Simulation summary

Calculations on a neutral C monovacancy (V_C) in Si7C in P-43m (32-atom cell, Si-rich) with DFT (PBE) yield a formation energy of 3.26 eV.
Calculations on a neutral Si monovacancy (V_Si) in ordered Sn0.125Ge0.75Si0.125 in P3m1 (32-atom cell, from the pure elements) with DFT (LDA) yield a formation energy of 1.00 eV.
With RPBE, we obtain for a neutral N interstitial in Co in Fm-3m (27-atom cell, from the pure elements) (remark: doubtful: it includes the strain energy of another functional's geometry) a formation energy of 1.11 eV.
Calculations on a neutral Sb vacancy (site 2 of 4) in In2Al3AsSb4 in Cm (30-atom cell, from the pure elements) with DFT (PBE) yield a formation energy of 2.88 eV.
Calculations on a neutral Cl monovacancy (V_Cl) in B1 LiCl (54-atom cell, Li-rich) with PET-OMat-S (machine-learned potential) yield a formation energy of -0.16 eV.
Calculations on a neutral Ge-on-Si antisite (Ge_Si) (site 1 of 2) in ordered Sn0.2Si0.3Ge0.5 in Cm (30-atom cell, from the pure elements) with PET-OMAD-S (machine-learned potential) yield a formation energy of -0.05 eV.
With PET-OMat-S (machine-learned potential), we obtain for a neutral Ge vacancy (next to 1 Ge and 3 Si) in Ge2Si3 in Cm (30-atom cell, Si-rich) a formation energy of 2.26 eV.
Calculations on a neutral H interstitial defect (H_i) in LaSb2 in Cmce (24-atom cell, Sb-rich) with PET-OMat-S (machine-learned potential) yield a formation energy of 0.38 eV.
Calculations on a neutral S-on-Se antisite (S_Se) (site 4 of 5) in Sn2TiSSe5 in P3m1 (36-atom cell, from the pure elements) with DFT (LDA) (remark: doubtful: it includes the strain energy of another functional's geometry) yield a formation energy of -0.55 eV.
With DFT (r2SCAN), we obtain for a neutral H interstitial defect (H_i) in Al5Mo in P6322 (36-atom cell, Al-rich) a formation energy of 0.66 eV.
With DFT (r2SCAN), we obtain for a neutral Pt-on-Se antisite (Pt_Se) in PtSnS2Se2 in P2/m (24-atom cell, from the pure elements) (remark: doubtful: it includes the strain energy of another functional's geometry) a formation energy of 1.40 eV.
With PBE+D3(BJ), we obtain for a neutral Ga-on-As antisite (Ga_As) in ordered GaP0.5Sb0.25As0.25 in I-4 (40-atom cell, from the pure elements) (remark: doubtful: it includes the strain energy of another functional's geometry) a formation energy of 1.87 eV.
Calculations on a neutral Ir monovacancy (V_Ir) in CuIr in R-3m (32-atom cell, Cu-rich) with DFT (PBEsol) yield a formation energy of 1.99 eV.
With SevenNet-0+D3(BJ) (machine-learned potential), we obtain for a neutral Sn-on-Se antisite (Sn_Se) (site 3 of 3) in SnCa3Se4 in Pmmm (32-atom cell, from the pure elements) a formation energy of 2.97 eV.
With DFT (PBEsol), we obtain for a neutral Ga vacancy (site 2 of 4) in InGa4AlP6 in P3m1 (36-atom cell, from the pure elements) (remark: doubtful) a formation energy of 4.30 eV.
With DFT (PBE), we obtain for a neutral Se self-interstitial (Se_i) in trigonal Se (27-atom cell, from the pure elements) (remark: doubtful) a formation energy of 1.11 eV.